Crystal & Space group & System & Theory & Result & expt. \\
\hline
rhombohedral Al2S3 & R3m & - & vdW-DF3-opt2 & calculated minimum direct band gap 2.66 eV & Al2S3 (α, P61): band gap = 4.1 eV (300 K) \\
monoclinic Na2Nb2Si3O12 & C2/c & - & r²SCAN & atomic volume 13.3 Å³ per atom & - \\
Ni17CuSn4Se4 & P4mm & - & r²SCAN & D_calc 8.70 g cm⁻³; formation energy with respect to competing phases 28 meV per atom; atomisation energy per atom 4.27 eV/atom; density of states at the Fermi level 0.44 per eV per atom & - \\
β-In2Se3 & R-3m & - & HSE & calculated E_gap 0.59 eV & band gap = 1.42 eV (β, single crystal, extrapolated to 0 K, assuming intrinsic conduction, electrical conductivity) \\
rhombohedral Zr5CN4 & R-3m & - & r²SCAN & E_f -1.77 eV/atom & - \\
LaGeTaO6 & P312 & - & r²SCAN & D_calc 6.80 g cm⁻³; formation energy with respect to competing phases 37 meV per atom; atomisation energy per atom 6.56 eV/atom & - \\
M-type LuTaO4 & C2/c & - & r²SCAN & calculated E_gap 4.62 eV & - \\
triclinic Al4Si3O12 & P-1 & - & HSE & calculated E_gap 7.32 eV & - \\
cubic LiMg2Ni & Fm-3m & - & r²SCAN & G-modulus 33 GPa; elastic modulus (E) 83 GPa & - \\
rhombohedral Al4Ge3SiTe4 & R-3m & - & r2SCAN+rVV10 & G-modulus 20 GPa; elastic modulus (E) 49 GPa & - \\
NaFe(CO3)(SeO3) & R3 & - & r2SCAN+U & net spin moment 0.00 Bohr magnetons per atom & - \\
orthorhombic KCoGa5 & Cmcm & - & r2SCAN+rVV10 & E_f -0.08 eV/atom & - \\
Zr6Cu3P8 & Pm & - & r²SCAN & atomic volume 17.5 Å³ per atom & - \\
KCa11Sb6 & P4/nmm & - & r2SCAN+rVV10 & atomic volume 32.0 Å³ per atom & - \\
orthorhombic ZnAlPS & Pmc2_1 & - & r²SCAN & E_f -0.86 eV/atom & - \\
tetragonal K4Li2MgSiAs4 & I-42m & - & r2SCAN+rVV10 & net spin moment 0.00 Bohr magnetons per atom & - \\
tetragonal Ba4LaAsS4(130) surface & I4/m & - & HSE06, as a correction to r2SCAN+rVV10 & ionisation potential at the HSE06 level 3.72 eV; depth of the HSE06 conduction band edge below the vacuum level at the most stable surface 2.31 eV & - \\
Zr5Pb3 & P63/mcm & - & r2SCAN+rVV10 & G-modulus 46.2 GPa; elastic modulus (E) 121 GPa & - \\
monoclinic KV2O5 & C2/m & - & r²SCAN & calculated minimum direct band gap 0.73 eV & - \\
trigonal AgTaTeO6 & P312 & - & r²SCAN & D_calc 6.88 g cm⁻³; formation energy with respect to competing phases 36 meV per atom; atomisation energy per atom 4.99 eV/atom & - \\
monoclinic NaTmZrSe4 & P2/c & elements: metals & r2SCAN+rVV10 & lowest antisite pair formation energy 0.10 eV & - \\
ZrTaO3F3 & Pnma & - & r²SCAN & bulk modulus B0 109 GPa & - \\
Al3Mo8N16 & R-3m & (01-15) surface & r²SCAN & E_surf 1.99 J/m² & - \\
tetragonal CaScGe & P4/nmm & - & r²SCAN & atomic volume 24.9 Å³ per atom & - \\